Computed values

ThVN3 (space group No. 221) by r2SCAN -> formation energy from the elements -1.39 eV atom⁻¹
TaAsO4 (space group No. 82) by HSE06 -> computed E_g^dir 4.92 eV, computed band gap with SOC 4.85 eV
Co3NiAlSi3 (space group No. 146) by r2SCAN -> K_0 221 GPa
SnSe2 (space group No. 142) by HSE06 -> computed E_gap 1.73 eV; vs experiment: SnSe2 (P-3m1): band gap = 1.0 eV
Sc2GeO5 (space group No. 15) by r2SCAN -> modulus of elasticity in shear 67 GPa, Young's modulus of elasticity 176 GPa
ReRh (space group Pnma) by r2SCAN -> formation energy from the elements -0.18 eV atom⁻¹
Al2HfO5 (space group No. 63) by HSEsol -> computed E_g^dir 6.81 eV, theoretical density 5.99 g/cm3, ΔE vs. competing phases 105 meV atom⁻¹
Li2ZnF4 (space group No. 227) by r2SCAN -> position of the strongest Raman peak above 50 cm⁻¹ 527 cm-1, Raman scattering efficiency of the strongest peak above 50 cm⁻¹ 18.1 10⁻⁹ per cm and steradian, Raman efficiency summed over all non-longitudinal modes above 50 cm⁻¹ 26.3 10⁻⁹ per cm and steradian, area of the most intense Raman band as a percentage of the total spectral area 69 %, maximum zone-center phonon frequency without the nonanalytic correction 536 cm-1
KBeN (space group No. 64) by HSE06 -> computed E_gap 2.64 eV
Ba2ZnSb2 (space group No. 72) by r²SCAN+rVV10 -> computed E_gap 0.55 eV
Hf15Ti4C16As4 (space group No. 186) by r²SCAN+rVV10 -> computed E_gap 0.00 eV
RbBaCaH3S (space group No. 129), (001) surface by r2SCAN -> E_surf 0.15 J m-2
NiCo3Ge6Te6 (space group No. 148), (10-11) surface by r2SCAN -> E_surf 0.59 J m-2
Li2MgGeTe4 (space group No. 31) by r2SCAN -> net spin moment 0.00 μB per atom
Ba2HfZrN4 (space group No. 82) by r2SCAN -> computed E_g^dir 2.69 eV
MgCuGa2 (space group Cmcm), (130) surface by r2SCAN -> work function 4.10 eV
Ag4PbHgZn4(AsO4)6 (space group No. 5), (13-1) surface by r2SCAN (remark: may be polar) -> E_surf 0.60 J m-2
TaNbAu (space group No. 129), (001) surface by r2SCAN (remark: on (001), O next to Nb, H to Au) -> dissociative adsorption barrier of gas-phase H2O (r2SCAN) 0.76 eV, E_a(H2O* dissociation, r2SCAN) 1.04 eV, r2SCAN saddle-point energy for H2O dissociation 0.76 eV
α-NbPd3 by r²SCAN with the RPA's correction -> RPA-corrected mean E_vac for a set of vacancies 2.00 eV
BaPd2Sn (space group No. 59) by r2SCAN -> computed E_gap 0.00 eV
Co2ZnGa4Ge (space group No. 2), (-111) surface by r2SCAN (remark: on the CoGaGe side of (−111), nearest to Co) -> dissociative adsorption barrier of gas-phase H2 (r2SCAN) 0.1 eV
KAcN2H2 (space group No. 166) by r2SCAN -> theoretical density 5.23 g/cm3, ΔE vs. competing phases -17 meV atom⁻¹, cohesive energy (E_coh) 3.83 eV atom⁻¹
Hf6Hg4C5 (space group No. 164) by r2SCAN -> formation energy from the elements -0.77 eV atom⁻¹
YNiSi3 (space group No. 65) by r2SCAN -> theoretical density 4.74 g/cm3, ΔE vs. competing phases -12 meV atom⁻¹, cohesive energy (E_coh) 5.26 eV atom⁻¹, D(E_F) 0.25 per eV per atom
Al5O3N3 (space group No. 25), (021) surface by r2SCAN (remark: may be polar) -> E_surf 2.31 J m-2
CsTi4AsO2Te2 (space group No. 123) by r2SCAN -> formation energy from the elements -1.74 eV atom⁻¹
K12Hg2BiTe5 (space group No. 160) by r2SCAN -> optical dielectric constant calculated with r2SCAN 4.19
InReO4 (space group No. 88) by r2SCAN -> net spin moment 0.00 μB per atom
Fe6Ge2N (space group No. 139) by r2SCAN -> theoretical density 7.88 g/cm3, ΔE vs. competing phases 85 meV atom⁻¹, cohesive energy (E_coh) 4.51 eV atom⁻¹, D(E_F) 0.62 per eV per atom
WRe2Fe2CoP3 (space group No. 62) by r2SCAN -> formation energy from the elements -0.28 eV atom⁻¹
MoGa2 (space group No. 63) by r²SCAN+rVV10 -> modulus of elasticity in shear 110 GPa, Young's modulus of elasticity 271 GPa
SnGeSi2 (space group No. 122), (110) surface by r2SCAN -> E_surf 1.21 J m-2